Calculated properties

According to DFT-r2SCAN, Ge1 Li4 Pb2 S4 Se4 Sn1 (P2) has a reciprocal of the direction-averaged inverse hole effective mass of 0.677 m₀. At the DFT-HSE06 level, the (110) surface of MoRu2Al (P4/mmm) (6.3 Å film) shows a vacuum work function of 4.81 eV. At the DFT-HSE06 level, tolovkite (IrSbS) shows a lattice parameter a of 6.036 angstrom, a ρ of 10.45 g/cc, a mean NN distance of 2.463 angstrom and a shortest nearest-neighbor distance of 2.450 angstrom. In experiments on it, a = 6.036 Å (pyrite type, 298 K, ordered) and the density is 10.5 g/cm³ (tolovkite, calculated from X-ray cell). At the DFT-PBEsol level, the (112̄0) surface plane of Cd1 In1 P1 Se1 (R3m) (6.3 Å film) shows a computed band gap of 1.18 eV.